Simulation summary

MnAl3 (P-6m2), (21-31) surface by DFT (r2SCAN) (remark: perhaps lowered by a distortion) -> surface energy 1.27 J/m2
Th(TeO3)2 (P21/c) by DFT (r2SCAN) -> shear modulus 26 GPa, Young's modulus 66 GPa
LiScCr2O8 (C2/m, No. 12) by r2SCAN+U -> net magnetic moment 0.00 μB/atom
MgAl2SiN4 (Pmn21, No. 31), (010) surface by r2SCAN+rVV10 -> semilocal ionisation energy 5.96 eV, semilocal electron affinity 1.08 eV